Calculations on a (100) slab of Cd1 Sn4 Te5 in I4/m (slab thickness = 4.9 Å) with HSE yield a computed band gap of 0.0 eV.